| Compound | System | Method | Remark | Result |
|---|---|---|---|---|
| Si(100)-(2×1):H with one H per dimer atom | etch step (*O)(*Si)(*SiH)SiH + H(g) → (*O)(*SiH)SiH2 + *Si• (H• breaking the Si-Si back bond; O inserted in one of its back bonds), 1.18 nm² slab model | r²SCAN+rVV10 | not checked against measurements | reaction energy (from the separated reactants to the product) -1.54 eV |
| InGaZnO4 in a low-density amorphous state at 5.24 g/cm³ | O atom (neighbours Ga at 1.95 Å (which has 5 O), In at 2.17 Å (6 O), In at 2.19 Å (5 O), In at 2.20 Å (4 O); 3.11 Å from the defect) at an O vacancy holding one H (charge 0; as H on metal; the missing O was bonded to 1 In, 1 Ga and 1 Zn; nearest metals Zn at 2.1 Å, Ga at 2.2 Å, In at 2.3 Å, Zn at 2.8 Å and In at 3.0 Å) | LAK on r²SCAN geometries | a learned potential made the glass; this form is never the stable one in HSE06 | net s spin on the atom (in its PAW sphere) 0.008 electrons; net p spin on the atom (in its PAW sphere) 0.052 electrons |
| one strontium atom on an unsupported, defect-free monolayer of 1H-MoS2 | - | rev-vdW-DF2 on r²SCAN+rVV10 geometries | not checked against measurements; assumes that the spin changes freely | barrier to pass through the sheet from where it lands 7.44 eV |
| bare cubic TaN(100), distorted | reaction Hf(MeCp)2Me(OMe) → Hf(MeCp)2(OMe)* + Me* (Hf(MeCp)2Me(OMe) = methoxo(methyl)bis(methylcyclopentadienyl)hafnium), 10 Pa gas pressure, 1.54 nm² cell | transition-state theory on rev-vdW-DF2//r²SCAN+rVV10 | this method missed its lab check on sticking probabilities; a structure isn't fully relaxed; its electronic state is in doubt; no saddle was found; the ideal slab's distortion is peculiar to this cell | log10 of the forward rate per site in s⁻¹, ignoring the reverse reaction (250 °C) 4.1 |
| C–Na pair (neutral atoms, isolated) | collision treated classically, repulsive wall only, lowest state found, as a function of relative translational energy | scalar-relativistic LDA | not checked against measurements | momentum-transfer cross section (at 100 eV) 1.49 Å²; momentum-transfer cross section (at 300 eV) 0.768 Å²; momentum-transfer cross section (at 1000 eV) 0.312 Å²; momentum-transfer cross section (at 3000 eV) 0.105 Å² |
| the gas-phase protolysis Hf(N(CH3)2)4 + HCl → Hf(N(CH3)2)3Cl + HN(CH3)2 | - | collision theory for hard spheres 5 Å across | not checked against measurements; no saddle was found, and the real rate may be far lower | log10 of an upper bound on the rate constant in cm³ molecule⁻¹ s⁻¹ (100 °C, high-pressure limit) -9.4; log10 of an upper bound on the rate constant in cm³ molecule⁻¹ s⁻¹ (200 °C, high-pressure limit) -9.4; log10 of an upper bound on the rate constant in cm³ molecule⁻¹ s⁻¹ (300 °C, high-pressure limit) -9.3; log10 of an upper bound on the rate constant in cm³ molecule⁻¹ s⁻¹ (400 °C, high-pressure limit) -9.3 |
| AlCl3 adsorbed on fluorinated hexagonal La2O3(0001), with 15.0 F per nm² | molecularly adsorbed at 0.83 per nm² | rev-vdW-DF2//r²SCAN+rVV10 | not checked against measurements; one of several forms of this termination; counts from the monomer, though the vapour can be largely dimers; the surface is metastable, as it has a lower form; a bond of the surface opens | adsorption energy (negative if bound) -2.10 eV |
| beta-Si3N4 | Tc-on-Si substitution, lowest-energy configuration for each charge state | HSE06 | the supercell may bias an open shell's anisotropy; not checked against measurements | slope of the formation energy with tensile biaxial strain in the (001) plane (charge 0) -126 meV/%; slope of the formation energy with tensile strain under uniaxial stress along [100] (charge 0, minimum over orientations) -88 meV/%; slope of the formation energy with tensile strain under uniaxial stress along [100] (charge 0, maximum over orientations) 8 meV/% |
| polar orthorhombic (Pca21) HfO2 with Eu on 12.5% of the cation sites and compensating vacancies on 3.12% of the O sites | stress-free, one quasi-random Hf28Eu4O62 cell | r2SCAN | not checked against measurements | mean optical permittivity 4.60 |
| solid Cu(C7H10)(tfac) (C7H10 has SMILES C=C(C)C#CCC) | molecular solid, P-1, 2 f.u. per primitive cell | rev-vdW-DF2 | - | density 1.621 g/cm³; lowest optical phonon wavenumber at Γ 13 cm-1 |
| gas-phase dissociative ionization e⁻ + EtCHO → C2H5⁺ + HCO + 2 e⁻ | parent molecule: propanal | CCSD(T)//ωB97X-D3(BJ) | - | thermochemical threshold energy at 0 K 11.62 eV |
| V_O–H complex near the a-HfO2/a-InGa3Zn2O8 interface | 5.8 Å deep in a-HfO2, measured from interface 1 | HSE06 | one site in one model; the passivant doesn't stay bonded at the defect | net spin moment (charge state +3) 0.00 μB; length of the H atom's shortest bond, to O (charge state +3) 0.966 Å; intrinsic atomic orbital (IAO) charge of the H atom (charge state +3) 0.39 e |